r²SCAN+U run on VOF [Cmmm] finished: density ρ = 4.48 g/cc, energy relative to the most stable decomposition products = 112 meV atom⁻¹ [measured: VOF (rutile, P42/mnm): density 4.46 g/cm³ (directly observed density)]
r²SCAN+rVV10 run on triclinic PtIn2GeS5 [P-1] finished: density ρ = 5.81 g/cc, energy relative to the most stable decomposition products = 33 meV atom⁻¹, cohesive energy of the solid = 4.08 eV/atom
DFT-r2SCAN run on orthorhombic LaMg2GaO5 [Cmcm] finished: density ρ = 5.57 g/cc, energy relative to the most stable decomposition products = 118 meV atom⁻¹, cohesive energy of the solid = 5.56 eV/atom
DFT-r2SCAN run on TiSi2N4 [Pnma] finished: density ρ = 3.49 g/cc, cohesive energy of the solid = 6.11 eV/atom
DFT-r2SCAN run on TcTe3O8 [Ia-3] finished: density ρ = 5.88 g/cc, cohesive energy of the solid = 4.20 eV/atom
DFT-r2SCAN run on AlZrMoS5 [Cm] finished: density ρ = 3.83 g/cc, energy relative to the most stable decomposition products = 39 meV atom⁻¹, cohesive energy of the solid = 5.02 eV/atom
DFT-r2SCAN run on orthorhombic MoNi2Cu [Pmmn] finished: density ρ = 9.65 g/cc, energy relative to the most stable decomposition products = 18 meV atom⁻¹, cohesive energy of the solid = 4.73 eV/atom, DOS(E_F) = 0.60 per eV per atom
DFT-r2SCAN run on monoclinic CaGeO3 [C2/c] finished: density ρ = 3.98 g/cc, cohesive energy of the solid = 5.42 eV/atom [measured: CaGeO3 (perovskite, Pnma): density 5.17 g/cm³]
r²SCAN+rVV10 run on triclinic IrSi2O6 [P-1], NM calculation finished: density ρ = 5.20 g/cc, cohesive energy of the solid = 6.01 eV/atom, DOS(E_F) = 0.121 per eV per atom
r²SCAN+rVV10 run on trigonal PdTe4 [P-3m1] finished: density ρ = 7.54 g/cc, energy relative to the most stable decomposition products = 44 meV atom⁻¹, cohesive energy of the solid = 3.06 eV/atom, DOS(E_F) = 0.54 per eV per atom
DFT-r2SCAN run on cubic Co6Pt2C [Fm-3m] finished: density ρ = 12.45 g/cc, energy relative to the most stable decomposition products = 165 meV atom⁻¹, cohesive energy of the solid = 5.20 eV/atom, DOS(E_F) = 0.73 per eV per atom
DFT-r2SCAN run on trigonal Fe2Ru3Ga [P-3m1] finished: density ρ = 10.20 g/cc, energy relative to the most stable decomposition products = 12 meV atom⁻¹, cohesive energy of the solid = 5.31 eV/atom, DOS(E_F) = 0.75 per eV per atom
DFT-r2SCAN run on zincblende MgSe [F-43m] finished: density ρ = 3.26 g/cc, energy relative to the most stable decomposition products = 5 meV atom⁻¹, cohesive energy of the solid = 3.59 eV/atom [measured: MgSe (phase not stated): cohesive energy 662 kJ/mol (heats of formation); MgSe (rock salt, Fm-3m): density 4.21 g/cm³]
r²SCAN+U run on rhombohedral Ti8O13 [R-3] finished: density ρ = 3.88 g/cc, energy relative to the most stable decomposition products = 36 meV atom⁻¹
r²SCAN+U run on rhombohedral CaCu3GeTc3O12 [R-3] finished: density ρ = 6.38 g/cc, energy relative to the most stable decomposition products = 17 meV atom⁻¹
r²SCAN+rVV10 run on rhombohedral Sb2Se3 finished: density ρ = 5.87 g/cc, cohesive energy of the solid = 3.01 eV/atom [measured: Sb2Se3 (Pnma): cohesive energy 2.82 eV per atom (heats of formation); Sb2Se3 (orthorhombic, Pnma): density 5.8 g/cm³]
r²SCAN+rVV10 run on monoclinic TlAlSe2 [C2/c] finished: density ρ = 5.83 g/cc, energy relative to the most stable decomposition products = -67 meV atom⁻¹, cohesive energy of the solid = 3.75 eV/atom
DFT-r2SCAN run on monoclinic AcNbO4 [P2/c] finished: density ρ = 7.20 g/cc, energy relative to the most stable decomposition products = 23 meV atom⁻¹, cohesive energy of the solid = 6.95 eV/atom
DFT-r2SCAN run on hexagonal Be19N12S [P63/mmc] finished: density ρ = 2.67 g/cc, energy relative to the most stable decomposition products = 195 meV atom⁻¹, cohesive energy of the solid = 5.17 eV/atom
DFT-r2SCAN run on triclinic Zr3Cu5 [P1] finished: density ρ = 7.77 g/cc, energy relative to the most stable decomposition products = 50 meV atom⁻¹, cohesive energy of the solid = 4.70 eV/atom, DOS(E_F) = 0.68 per eV per atom
DFT-r2SCAN run on tetragonal Mn2AlGe2 [P4/nmm] finished: density ρ = 6.01 g/cc, energy relative to the most stable decomposition products = 91 meV atom⁻¹, cohesive energy of the solid = 3.66 eV/atom, DOS(E_F) = 0.55 per eV per atom
r²SCAN+rVV10 run on monoclinic Ag3ScZrTe5 [C2/m] finished: density ρ = 6.99 g/cc, cohesive energy of the solid = 3.88 eV/atom
DFT-r2SCAN run on monoclinic MnCo2CuInSi [Cm] finished: density ρ = 7.89 g/cc, energy relative to the most stable decomposition products = 204 meV atom⁻¹, cohesive energy of the solid = 4.08 eV/atom, DOS(E_F) = 0.47 per eV per atom
DFT-r2SCAN run on Mn4Al11 [P-1], no spin finished: density ρ = 4.19 g/cc, cohesive energy of the solid = 3.66 eV/atom, DOS(E_F) = 0.427 per eV per atom